{"compound": "diamond cubic elemental silicon", "space_group": "Fd-3m", "system": "Au-In pair (AuSi–InSi), charge +1, spin 1/2, about Cs symmetry, nucleus: Si with 3 Si at 2.34 to 2.35 Å and 1 Au at 2.40 Å, with the most spin", "method": "HSE06", "remark": "the isotropic part lacks core polarization", "principal ²⁹Si hyperfine value (smallest in size) [MHz]": -26.4, "principal ²⁹Si hyperfine value (middle in size) [MHz]": -27.0, "principal ²⁹Si hyperfine value (largest in size) [MHz]": -110}